Relaxed structures from a DFT study of P on Mg's site in MgZnO2 (Pmc21)

They can include metastable forms and reference structures, such as a clean host or a free molecule. Learned potentials proposed many of the starting structures, and made any amorphous part.

A periodic cell (Mg15O32PZn16, charge +1), relaxed in HSE06 with forces of up to 0.29 eV/Å left:
64
Lattice="-6.5291 5.614 5.1527 -6.5291 5.614 -5.1527 -6.5291 -5.614 5.1527" pbc="T T T"
O -6.527 5.044 -4.374
Mg -6.526 4.709 -2.326
O -8.186 3.744 -2.029
O -4.866 3.744 -2.03
O -9.814 6.524 -2.009
Mg -9.861 0.948 -0.002
Mg -3.191 0.948 -0.003
Mg -6.526 0.986 0.01
Zn -8.21 3.704 -0.046
Zn -4.842 3.704 -0.046
Zn -11.475 3.758 -0.016
Mg -9.859 6.548 -0.033
Zn -11.369 9.356 -0.014
P -13.055 0.9 0.065
O -6.526 4.543 0.447
O -8.227 1.838 0.578
O -4.825 1.838 0.578
O -13.056 4.707 0.597
O -9.841 4.654 0.588
O -11.464 7.511 0.581
O -11.741 1.679 0.683
Mg -6.526 4.65 2.448
Mg -9.772 -0.965 2.56
Mg -6.526 -0.972 2.557
Mg -3.28 -0.965 2.56
Zn -8.15 1.884 2.559
Zn -4.902 1.884 2.559
Mg -13.055 4.683 2.575
Mg -9.767 4.674 2.568
Zn -14.692 7.474 2.582
Zn -11.417 7.473 2.581
Zn -14.655 1.857 2.842
Zn -11.456 1.857 2.841
O -9.768 0.91 3.144
O -14.699 3.783 3.116
O -11.412 3.782 3.115
O -8.15 -1.892 3.182
O -4.902 -1.892 3.182
O -6.526 0.91 3.151
O -8.125 3.773 3.18
O -4.926 3.774 3.179
O -16.351 6.548 3.183
O -13.054 6.546 3.187
O -9.758 6.548 3.183
O -13.055 0.938 3.398
Zn -8.108 -1.855 5.137
Mg -9.722 0.935 5.12
Mg -6.526 0.968 5.122
Zn -8.212 3.743 5.139
Zn -14.693 3.802 5.115
Zn -11.417 3.802 5.115
Mg -13.055 0.966 5.413
O -14.822 1.932 5.591
O -11.288 1.933 5.592
O -9.741 -0.959 5.741
O -8.117 1.897 5.734
O -16.342 4.724 5.746
O -13.056 4.715 5.741
O -9.769 4.724 5.746
O -7.84 -3.935 5.836
O -13.055 0.937 7.427
Zn -14.706 1.881 7.609
Zn -11.403 1.881 7.609
Mg -9.814 -0.94 7.72

A periodic cell (Mg15O32PZn16, charge +3), relaxed in DD-RSH-CAM:
64
Lattice="-6.5291 5.614 5.1527 -6.5291 5.614 -5.1527 -6.5291 -5.614 5.1527" pbc="T T T"
O -6.526 5.089 -4.633
Mg -9.781 4.682 -2.57
Mg -6.527 4.702 -2.538
O -8.142 3.777 -2.019
O -4.91 3.778 -2.02
O -9.772 6.549 -1.981
Zn -11.463 3.877 -0.054
Zn -11.245 9.285 -0.063
Mg -9.774 0.903 -0.031
Mg -3.277 0.902 -0.031
Mg -6.526 0.972 0.006
Zn -8.149 3.744 -0.015
Zn -4.903 3.744 -0.016
Mg -9.796 6.541 0.006
O -11.778 1.646 0.432
O -8.202 1.864 0.573
O -4.85 1.864 0.572
O -13.055 4.719 0.616
O -9.817 4.657 0.582
O -11.42 7.489 0.592
O -6.525 4.695 0.657
Mg -6.526 -0.921 2.541
Mg -9.801 4.657 2.546
Mg -9.8 -0.931 2.582
Zn -8.158 1.861 2.555
Zn -4.894 1.861 2.555
Mg -6.527 4.584 2.6
Mg -13.055 4.689 2.591
Zn -14.662 7.491 2.593
Zn -11.449 7.492 2.593
Zn -14.665 1.867 2.766
Zn -11.446 1.867 2.763
O -14.683 3.746 3.143
O -11.427 3.746 3.144
O -8.149 -1.854 3.162
O -4.903 -1.855 3.162
O -13.055 0.92 3.236
O -9.809 0.936 3.172
O -6.526 0.931 3.174
O -8.171 3.757 3.17
O -4.881 3.757 3.169
O -16.322 6.524 3.178
O -13.055 6.543 3.193
O -9.789 6.525 3.177
P -6.526 -4.701 5.112
Zn -8.118 -1.737 5.098
Mg -6.526 0.989 5.142
Zn -8.335 3.673 5.091
Mg -13.056 0.925 5.197
Mg -9.784 0.928 5.16
Zn -14.657 3.759 5.152
Zn -11.453 3.759 5.152
O -7.803 -3.968 5.583
O -9.765 -0.957 5.734
O -8.16 1.876 5.745
O -13.055 4.708 5.742
O -14.683 1.85 5.757
O -11.428 1.848 5.758
O -16.302 4.698 5.769
O -9.809 4.697 5.77
Mg -9.78 -0.957 7.698
Zn -14.835 1.949 7.689
Zn -11.278 1.947 7.691
O -13.053 0.856 8.719

A periodic cell (Mg15O32PZn16, charge +2, net moment 1 μB), relaxed in DD-RSH-CAM:
64
Lattice="-6.5291 5.614 5.1527 -6.5291 5.614 -5.1527 -6.5291 -5.614 5.1527" pbc="T T T"
O -6.525 5.089 -4.635
Mg -9.782 4.68 -2.581
Mg -6.526 4.703 -2.546
O -8.142 3.776 -2.033
O -4.91 3.776 -2.033
O -9.775 6.545 -1.99
Zn -11.46 3.869 -0.061
Zn -11.253 9.288 -0.069
Mg -9.776 0.907 -0.042
Mg -3.276 0.906 -0.042
Mg -6.526 0.974 -0.007
Zn -8.15 3.747 -0.028
Zn -4.902 3.747 -0.028
Mg -9.796 6.542 -0.004
O -11.778 1.644 0.415
O -8.2 1.865 0.558
O -4.852 1.864 0.558
O -13.055 4.722 0.605
O -9.813 4.663 0.574
O -6.526 4.697 0.646
O -11.421 7.487 0.579
Mg -6.526 -0.924 2.533
Zn -8.159 1.858 2.543
Zn -4.893 1.858 2.543
Mg -9.799 4.658 2.536
Mg -9.8 -0.933 2.572
Mg -6.526 4.582 2.587
Mg -13.055 4.69 2.578
Zn -14.665 7.49 2.581
Zn -11.446 7.49 2.58
Zn -14.667 1.868 2.755
Zn -11.443 1.869 2.755
O -8.15 -1.855 3.149
O -4.902 -1.856 3.149
O -14.684 3.75 3.133
O -11.426 3.751 3.134
O -13.055 0.918 3.228
O -9.806 0.931 3.164
O -6.526 0.928 3.163
O -8.171 3.755 3.158
O -4.881 3.755 3.157
O -16.324 6.523 3.167
O -13.055 6.542 3.182
O -9.787 6.524 3.167
P -6.526 -4.705 5.102
Zn -8.121 -1.744 5.091
Mg -9.784 0.928 5.149
Mg -6.527 0.987 5.129
Zn -8.328 3.675 5.085
Zn -14.658 3.764 5.143
Zn -11.453 3.763 5.143
Mg -13.055 0.927 5.187
O -7.803 -3.97 5.566
O -9.768 -0.952 5.726
O -14.684 1.853 5.737
O -11.426 1.852 5.738
O -8.16 1.874 5.732
O -13.055 4.716 5.735
O -16.305 4.703 5.76
O -9.806 4.703 5.76
Mg -9.782 -0.956 7.689
Zn -14.82 1.94 7.677
Zn -11.292 1.939 7.678
O -13.055 0.844 8.708

A periodic cell (Mg15O32PZn16, charge +1), relaxed in DD-RSH-CAM with forces of up to 0.28 eV/Å left:
64
Lattice="-6.5291 5.614 5.1527 -6.5291 5.614 -5.1527 -6.5291 -5.614 5.1527" pbc="T T T"
O -6.527 5.057 -4.365
Mg -6.526 4.718 -2.323
O -8.182 3.75 -2.027
O -4.869 3.749 -2.026
O -9.817 6.525 -1.996
Mg -9.856 0.929 -0.007
Mg -3.196 0.929 -0.007
Mg -6.526 0.971 0.008
Zn -8.209 3.701 -0.043
Zn -4.844 3.702 -0.042
Zn -11.476 3.772 -0.026
Mg -9.854 6.546 -0.03
Zn -11.358 9.352 -0.024
P -13.056 0.894 0.097
O -6.527 4.528 0.456
O -8.228 1.829 0.57
O -4.824 1.829 0.57
O -13.055 4.712 0.597
O -9.843 4.654 0.587
O -11.461 7.506 0.577
O -11.765 1.674 0.699
Mg -6.525 4.665 2.448
Mg -9.779 -0.953 2.562
Mg -6.526 -0.961 2.556
Mg -3.273 -0.954 2.562
Zn -8.151 1.879 2.556
Zn -4.901 1.878 2.556
Mg -13.055 4.693 2.572
Mg -9.774 4.682 2.56
Zn -14.692 7.478 2.58
Zn -11.418 7.478 2.58
Zn -14.654 1.853 2.861
Zn -11.456 1.853 2.86
O -14.696 3.787 3.117
O -11.415 3.787 3.118
O -8.153 -1.883 3.17
O -4.9 -1.883 3.171
O -9.764 0.911 3.157
O -6.526 0.913 3.158
O -8.133 3.776 3.167
O -4.919 3.775 3.167
O -16.351 6.549 3.185
O -13.055 6.549 3.19
O -9.759 6.548 3.185
O -13.055 0.936 3.407
Zn -8.104 -1.842 5.126
Mg -9.727 0.932 5.124
Mg -6.526 0.97 5.123
Zn -8.223 3.739 5.128
Zn -14.693 3.801 5.117
Zn -11.418 3.801 5.118
Mg -13.054 0.946 5.412
O -14.819 1.929 5.585
O -11.291 1.929 5.585
O -9.738 -0.96 5.74
O -8.12 1.892 5.729
O -13.056 4.711 5.747
O -16.342 4.718 5.751
O -9.768 4.718 5.75
O -7.817 -3.94 5.852
O -13.055 0.941 7.394
Zn -14.703 1.88 7.603
Zn -11.407 1.88 7.602
Mg -9.808 -0.931 7.712
